Computed values

## hafnium tantalum carbide HfTa<sub>5</sub>C<sub>6</sub> (C2/m)
rev-vdW-DF2 results
N(E) within ~0.4 eV of E<sub>F</sub>: 0.298 states/eV per atom

## zirconium titanium silicide ZrTi<sub>3</sub>Si<sub>4</sub> (Cmc2<sub>1</sub>), under biaxial strain of +3% in the (100) plane, other dimensions fixed
PBE results
N(E) within ~0.4 eV of E<sub>F</sub>: 0.458 states/eV per atom
strain energy E<sub>s</sub>: 27.12 meV/atom
average of the two in-plane principal stresses (tension taken as positive): 8.585 GPa

## Mo6SnS8 (R-3), +1.6% uniaxial strain along [0001], other dimensions held
PBEsol results
remark: doubtful
N(E) within ~0.4 eV of E<sub>F</sub>: 0.473 states/eV per atom

## HfMoSe4 (P-3m1), +1.5% biaxial strain in the (0001) plane, other dimensions held
rev-vdW-DF2 results
N(E) within ~0.4 eV of E<sub>F</sub>: 0.174 states/eV per atom

## HfVS4 (C2/m), no spin
LDA results
remark: doubtful
N(E) within ~0.4 eV of E<sub>F</sub>: 0.558 states/eV per atom

## ZrWMo4N6 (P3m1), at 8 GPa
PBEsol results
N(E) within ~0.4 eV of E<sub>F</sub>: 0.402 states/eV per atom

## MnFe2Co4Ni5 (Pmmm), at 4 GPa
PBEsol results
N(E) within ~0.4 eV of E<sub>F</sub>: 1.047 states/eV per atom
spin polarization P close to the Fermi level: -10.41 %
maximum site-projected spin moment: 2.664 Bohr magnetons

## V<sub>6</sub>AlSiC<sub>4</sub> (P-6m2)
PBEsol results
N(E) within ~0.4 eV of E<sub>F</sub>: 0.558 states/eV per atom

## magnesium cadmium cobalt oxide Mg<sub>2</sub>Cd<sub>3</sub>Co<sub>3</sub>O<sub>8</sub> (Pm)
LDA results
remark: not the ground state
N(E) within ~0.4 eV of E<sub>F</sub>: 0.558 states/eV per atom
spin polarization P close to the Fermi level: -75.61 %
maximum site-projected spin moment: 2.467 Bohr magnetons

## FeNbAs<sub>2</sub>Cl<sub>2</sub> (P-6m2), nonmagnetic calculation
PBE+D3(BJ) results
N(E) within ~0.4 eV of E<sub>F</sub>: 0.558 states/eV per atom
ΔE relative to the FM-initialized calculation: 6.17 meV per Fe atom

## titanium vanadium oxide TiVO<sub>4</sub> (Pmn2<sub>1</sub>)
PBE results
N(E) within ~0.4 eV of E<sub>F</sub>: 0.334 states/eV per atom
spin polarization P close to the Fermi level: 94.35 %
maximum site-projected spin moment: 0.969 Bohr magnetons

## W3MoFe8 (P3m1)
PBE results
remark: doubtful
N(E) within ~0.4 eV of E<sub>F</sub>: 1.160 states/eV per atom
spin polarization P close to the Fermi level: 8.19 %
maximum site-projected spin moment: 1.189 Bohr magnetons